DFT results

When a Bi-for-Se substitution (Bi_Se) (next to 1 Se) in AsSe2 in C2/m (1 in 24) is calculated with r2SCAN+D3(BJ)-ATM (remark: doubtful: it includes the strain energy of another functional's geometry), the substitution energy E_sub is 0.51 eV. When a Fe-for-Ni substitution (Fe_Ni) (next to 4 Ir and 8 Ni) in IrNi6Cu in P4/mmm (1 in 24) is calculated with r²SCAN, the average DOS within approximately ±0.4 eV of the Fermi level is 1.006 states/eV per atom, the spin polarization near EF is -46.58 % and the highest spin moment of any atom is 2.992 μB. When AuAl in Pnma is calculated with LDA, the average DOS within approximately ±0.4 eV of the Fermi level is 0.240 states/eV per atom. When a (11-20)-oriented Al2WO6 surface in P-31m (7.2 Å film) is calculated with GGA-PBEsol (remark: doubtful: the cell's symmetry or starting geometry may have kept it from a lower structure), the ionisation energy is 7.13 eV.